Computed values

[DFT (r2SCAN)] Y3Ni7Si2 (#166): elastic constant (C11) = 215 GPa, elastic constant (C12) = 100 GPa, elastic constant (C13) = 95.4 GPa, elastic constant (C33) = 255 GPa, elastic constant (C44) = 65.1 GPa, elastic constant (C14) = 13.9 GPa
[r²SCAN+rVV10] CH4O7P2Pu (#2): elastic constant (C45) = 7.1 GPa, elastic constant (C46) = -4.1 GPa, elastic constant (C56) = -4.7 GPa
[DFT (r2SCAN)] SrAg2MgF6 (#14): elastic constant (C11) = 98.7 GPa, elastic constant (C12) = 70.3 GPa, elastic constant (C13) = 52.5 GPa, elastic constant (C22) = 114 GPa, elastic constant (C23) = 53.3 GPa, elastic constant (C33) = 108 GPa
[DFT (r2SCAN)] Ag3ZnSn (#11): elastic constant (C44) = 31.6 GPa, elastic constant (C55) = 35.6 GPa, elastic constant (C66) = 23.0 GPa, elastic constant (C15) = -1.8 GPa, elastic constant (C25) = -0.6 GPa, elastic constant (C35) = 5.8 GPa
[DFT (r2SCAN)] Y3AgSn3 (C2/m): elastic constant (C11) = 129 GPa, elastic constant (C12) = 45.9 GPa, elastic constant (C13) = 31.0 GPa, elastic constant (C22) = 119 GPa, elastic constant (C23) = 60.5 GPa, elastic constant (C33) = 127 GPa
[r²SCAN+rVV10] Pt2Bi3Sb (#4): elastic constant (C44) = 32.5 GPa, elastic constant (C55) = 33.1 GPa, elastic constant (C66) = 33.6 GPa, elastic constant (C15) = -1.2 GPa, elastic constant (C25) = 1.1 GPa, elastic constant (C35) = -2.0 GPa
[DFT (r2SCAN)] La2PdGe2 (C2/m): elastic constant (C11) = 120 GPa, elastic constant (C12) = 57.0 GPa, elastic constant (C13) = 46.2 GPa, elastic constant (C22) = 131 GPa, elastic constant (C23) = 56.1 GPa, elastic constant (C33) = 126 GPa
[DFT (r2SCAN)] HfZr4TiSi4 (#83): elastic constant (C11) = 285 GPa, elastic constant (C12) = 65.4 GPa, elastic constant (C13) = 89.4 GPa, elastic constant (C33) = 216 GPa, elastic constant (C44) = 122 GPa, elastic constant (C66) = 87.4 GPa
[r²SCAN+U] Mg2ZnNiO4 (#10): elastic constant (C46) = -17.1 GPa
[DFT (r2SCAN)] Sr2CuAg (#11): elastic constant (C44) = 17.1 GPa, elastic constant (C55) = 15.0 GPa, elastic constant (C66) = 19.6 GPa, elastic constant (C15) = 5.6 GPa, elastic constant (C25) = 0.5 GPa, elastic constant (C35) = -2.9 GPa
[r²SCAN+rVV10] C26H28O2S4 (#2): elastic constant (C11) = 22.7 GPa, elastic constant (C12) = 10.6 GPa, elastic constant (C13) = 13.5 GPa, elastic constant (C22) = 25.9 GPa, elastic constant (C23) = 8.3 GPa, elastic constant (C33) = 19.6 GPa
[DFT (r2SCAN)] Ba3Cu2O5 (#71): elastic constant (C11) = 150 GPa, elastic constant (C12) = 61.7 GPa, elastic constant (C13) = 62.1 GPa, elastic constant (C22) = 161 GPa, elastic constant (C23) = 73.4 GPa, elastic constant (C33) = 176 GPa
[r²SCAN+rVV10] Sc2Te5O13 (#2): elastic constant (C45) = 0.5 GPa, elastic constant (C46) = 1.3 GPa, elastic constant (C56) = -6.5 GPa
[DFT (r2SCAN)] ScTiCo4Al2 (#123): elastic constant (C11) = 292 GPa, elastic constant (C12) = 63.3 GPa, elastic constant (C13) = 86.7 GPa, elastic constant (C33) = 260 GPa, elastic constant (C44) = 120 GPa, elastic constant (C66) = 105 GPa
[r²SCAN+rVV10] KFeSe2 (#15): elastic constant (C44) = 5.4 GPa, elastic constant (C55) = 15.2 GPa, elastic constant (C66) = 11.5 GPa, elastic constant (C15) = -4.2 GPa, elastic constant (C25) = -2.6 GPa, elastic constant (C35) = -4.2 GPa
[DFT (r2SCAN)] NaCu(IO3)3 (#2): elastic constant (C44) = 22.4 GPa, elastic constant (C55) = 19.2 GPa, elastic constant (C66) = 16.7 GPa, elastic constant (C14) = -0.6 GPa, elastic constant (C15) = 8.8 GPa, elastic constant (C16) = -1.5 GPa
[DFT (r2SCAN)] Ni3InGa2 (#191): elastic constant (C11) = 253 GPa, elastic constant (C12) = 98.4 GPa, elastic constant (C13) = 73.2 GPa, elastic constant (C33) = 242 GPa, elastic constant (C44) = 61.3 GPa
[r²SCAN+rVV10] AgNO2 (#44) (remark: elastically unstable): elastic constant (C11) = 39.7 GPa, elastic constant (C12) = 29.1 GPa, elastic constant (C13) = 25.1 GPa, elastic constant (C22) = 64.8 GPa, elastic constant (C23) = 56.7 GPa, elastic constant (C33) = 167 GPa
[DFT (r2SCAN)] IrPtGe6S2 (#2): elastic constant (C44) = 30.3 GPa, elastic constant (C55) = 52.7 GPa, elastic constant (C66) = 42.8 GPa, elastic constant (C14) = -0.7 GPa, elastic constant (C15) = -0.4 GPa, elastic constant (C16) = -2.6 GPa
[DFT (r2SCAN)] MgTi4Ir5 (#123): elastic constant (C11) = 383 GPa, elastic constant (C12) = 114 GPa, elastic constant (C13) = 156 GPa, elastic constant (C33) = 259 GPa, elastic constant (C44) = 91.9 GPa, elastic constant (C66) = 87.4 GPa
[DFT (r2SCAN)] La2RhCu3 (#25): elastic constant (C11) = 93.7 GPa, elastic constant (C12) = 56.8 GPa, elastic constant (C13) = 57.4 GPa, elastic constant (C22) = 112 GPa, elastic constant (C23) = 93.3 GPa, elastic constant (C33) = 123 GPa
[DFT (r2SCAN)] Sc8C3NS3 (#166): elastic constant (C11) = 261 GPa, elastic constant (C12) = 67.7 GPa, elastic constant (C13) = 63.1 GPa, elastic constant (C33) = 229 GPa, elastic constant (C44) = 95.8 GPa, elastic constant (C14) = -12.8 GPa
[DFT (r2SCAN)] Y3HfN4 (#65): elastic constant (C44) = 143 GPa, elastic constant (C55) = 154 GPa, elastic constant (C66) = 144 GPa
[DFT (r2SCAN)] BaSi6 (#63): elastic constant (C11) = 124 GPa, elastic constant (C12) = 86.8 GPa, elastic constant (C13) = 37.7 GPa, elastic constant (C22) = 137 GPa, elastic constant (C23) = 29.8 GPa, elastic constant (C33) = 144 GPa
[DFT (r2SCAN)] CaIrGaSn (C2/m): elastic constant (C11) = 106 GPa, elastic constant (C12) = 41.9 GPa, elastic constant (C13) = 37.5 GPa, elastic constant (C22) = 158 GPa, elastic constant (C23) = 86.6 GPa, elastic constant (C33) = 116 GPa
[DFT (r2SCAN)] La2NiPdP2 (#187): elastic constant (C11) = 191 GPa, elastic constant (C12) = 90.4 GPa, elastic constant (C13) = 75.9 GPa, elastic constant (C33) = 148 GPa, elastic constant (C44) = 46.7 GPa
[r²SCAN+U] CuCr2O5 (#15): elastic constant (C44) = 86.8 GPa, elastic constant (C55) = 86.4 GPa, elastic constant (C66) = 81.0 GPa, elastic constant (C15) = -12.4 GPa, elastic constant (C25) = -12.2 GPa, elastic constant (C35) = -25.5 GPa
[r²SCAN+U] ZnNiF6 (#148): elastic constant (C11) = 82.5 GPa, elastic constant (C12) = 4.5 GPa, elastic constant (C13) = 43.6 GPa, elastic constant (C33) = 123 GPa, elastic constant (C44) = 54.9 GPa, elastic constant (C14) = -21.6 GPa
[DFT (r2SCAN)] YCuO3 (#62): elastic constant (C44) = 85.9 GPa, elastic constant (C55) = 63.8 GPa, elastic constant (C66) = 77.2 GPa
[DFT (r2SCAN)] ordered La2Sn0.5Ge0.5 (#11): elastic constant (C44) = 28.9 GPa, elastic constant (C55) = 17.2 GPa, elastic constant (C66) = 15.1 GPa, elastic constant (C15) = 5.4 GPa, elastic constant (C25) = 1.5 GPa, elastic constant (C35) = -3.7 GPa
[DFT (r2SCAN)] BaSr6Ir (C2/c): elastic constant (C11) = 25.9 GPa, elastic constant (C12) = 5.5 GPa, elastic constant (C13) = 5.6 GPa, elastic constant (C22) = 21.9 GPa, elastic constant (C23) = 6.9 GPa, elastic constant (C33) = 22.9 GPa
[DFT (r2SCAN)] HfZr3Ru4 (R-3m): elastic constant (C11) = 315 GPa, elastic constant (C12) = 127 GPa, elastic constant (C13) = 147 GPa, elastic constant (C33) = 294 GPa, elastic constant (C44) = 113 GPa, elastic constant (C14) = 28.6 GPa